DFT results

Within HSE06, S(O) (site 4 of 4) in La2ZnO4 (space group C2/m) (4.17% S substitution) is found to have a calculated largest Eg near the Fermi energy of 4.345 eV and a calculated energy gap between occupied and unoccupied states of 4.345 eV. A (100) thin film of MgBiS2Br (≈13-Å-thick layer with the outermost Bi substituted by Sb, indices in the ordered crystal's lattice basis) was studied in HISS, where its calculated E_gap equals 2.28 eV. Within HSE06, the (001) facet of CoPt (space group P4/nmm) (film thickness 14.4 Å) is found to have a work function φ of 5.52 eV. rutile vanadium dioxide (space group P42/mnm) was studied in r2SCAN, where its lattice parameter a equals 4.540 Å and its unit cell dimension c equals 2.829 Å. In the lab, it shows a = 4.53, c = 2.869 Å (rutile, high-temperature tetragonal phase). Within HSE06, defect pyrochlore potassium niobate is found to have a lattice parameter a of 10.56 Å. Neutral V(Br) in TlCdSbBr6 (space group P312) (27-atom host supercell) was studied in r2SCAN, where its net spin magnetisation per cell equals 1 Bohr magnetons and its maximum local spin moment equals 0.436 Bohr magnetons. HfTiSe4 (space group Pc) was studied in r2SCAN, where its orientationally averaged effective hole mass (harmonic average) equals 0.332 m₀ and its mixing energy relative to HfSe2 and TiSe2 in the Pca21 structure equals 10.67 meV per atom. Within r2SCAN, the (10-11) facet of Mg2Hf2Pt3 (space group R-3m) (film thickness 7.8 Å) is found to have a calculated E_gap of 0.00 eV. Within PET-OMAD-S (machine-learned potential), the (11-20) facet of Hf3ZrC2N2 (space group R3m) (film thickness 4.8 Å) is found to have a surface energy of 3.51 J/m². Within r2SCAN+SOC, Sr16Cu15Pd (space group P-6m2) is found to have a DOS near EF (about ±0.4 eV) of 0.551 states/eV per atom. Within revTPSS, Br(S) in 2H-niobium disulfide (25% Br substitution) is found to have a DOS near EF (about ±0.4 eV) of 0.433 states/eV per atom. A (001) film of CaIn2Ir4Sn4 (about 14 Å thick (on the ordered crystal's own axes), with Ga for the outermost Sn) was studied in HSE06, where its work function φ equals 4.39 eV. Within r2SCAN+SOC, the (100) facet of W7Ag (space group Cmmm) (film thickness 7.9 Å) is found to have a DOS near EF (about ±0.2 eV) of 0.677 states/eV per atom. Within PBEsol, a (010) film of Ta5Sn (about 14 Å thick ({110} on the underlying cubic axes), with W for the outermost Ta) is found to have a work function φ of 5.07 eV. Within r2SCAN, Li2EuGeS4 (space group I-42m) is found to have a maximum local spin moment of 6.911 Bohr magnetons. Within rVV10, Cr substituting for Nb (site 1 of 2) in ZrNb2MoS8 (space group P3m1) (1 in 6) is found to have a substitutional energy of 1.46 eV.